Simulation summary

At the MS2 level, ScPdCu3Ni (#160) ((0001) biaxial strain, ε = +1.5%) shows an electronic density of states near the Fermi level (within about 0.2 eV) of 0.456 states/eV per atom. At the rev-vdW-DF2 level, CuSnS3 (#148) shows an electronic density of states near the Fermi level (within about 0.2 eV) of 0.715 states/eV per atom. At the LDA level, HfWS2Se2 (#164) shows an electronic density of states near the Fermi level (within about 0.2 eV) of 0.258 states/eV per atom. According to LAK, PbSi4C4Sn (Cm) has an electronic density of states near the Fermi level (within about 0.2 eV) of 0.130 states/eV per atom.